First-principles data

- dissociation of Zr(O)H into ZrO and H in the gas phase: ωB97M-V//ωB97X-D3(BJ) (remark: not checked against measurements; a ground state's spin is unsure; spin-contaminated) bond dissociation energy at 0 K 2.77 eV
- CdTe (F-43m), coherent twin boundary on (111), a rotation twin, under 3% tensile strain along the plane's normal, counting the work against that constant stress, repeated every 35 Å: r2SCAN (remark: not checked against measurements; a shift away from the gap comes only from the repetition) calculated band gap narrowing -0.003 eV, valence band edge relative to the perfect crystal's 0.002 eV, conduction band edge relative to the perfect crystal's 0.005 eV
- α-cristobalite SiO2(101) with 4.9 single silanols per nm², Al atom (bonded to 3 C, and to O of the surface) of intact adsorbed AlEt3, coverage 0.61 per nm²: PBEsol ΔSCF on r2SCAN+rVV10 geometries (remark: its lab check passed, but had no case like this; its calibration, in a metal, may not carry over) core-level Al 2p3/2 binding energy (from the vacuum level of the adsorbate-free surface, calibrated to one measured line) 77.45 eV
- Pt (Fm-3m), substitutional Sc solute on the Pt site at a coherent (111) twin boundary: RPBE on r2SCAN geometries (remark: not checked against measurements) segregation energy (on the site nearest the fault plane, negative if bound) -0.012 eV, segregation energy (on the lowest site near the fault, negative if bound) -0.079 eV
- gaseous TiH4⁺, doublet, rearranged, cation of: titanium tetrahydride: ωB97X-D3(BJ) zero-point energy 0.780 eV, lowest harmonic wavenumber 470 cm-1, highest harmonic wavenumber 3352 cm-1
- free-standing HfO<sub>2</sub> slab (parent phase: tetragonal P42/nmc, orientation: (112), cation layers: 8), indexing cell 3.6 × 3.6 × 5.2 Å, biaxial strain: -1.5%, adsorbates: none: one-shot HSE06 on r2SCAN+rVV10 orbitals and geometries (remark: not checked against measurements; it may have no barrier to the lower form; only metastable) surface energy (mean of both faces, relative to the equally strained crystal) 1.60 J/m2, energy relative to the bulk monoclinic (P21/c) phase without strain 612.4 meV per cation
- a 6-atom Co cluster on Ti(0001), lowest form found, unreacted with the surface: PBEsol (remark: the same calculation in r2SCAN+rVV10 missed its lab check; a larger cell may hold a lower, longer shape; the program warned about an electronic state; the slab's magnetism may be an artefact; its magnetic state differs between methods) energy per atom relative to the bulk metal -0.02 eV, binding energy per atom against free atoms (positive if bound) 5.84 eV, energy to split into adsorbed clusters of 4 and 2 atoms 0.22 eV, energy to split into adsorbed clusters of 3 and 3 atoms 0.20 eV
- Al<sub>3</sub>Sc (L12, Cu3Au structure type), Σ5 (310)[001] symmetric tilt GB, Mn on Sc site, one segregated atom for every 1.06 nm² of boundary: PBEsol (remark: not checked against measurements) segregation energy from a substitutional site in bulk Al3Sc (negative if bound) (most stable site) -0.41 eV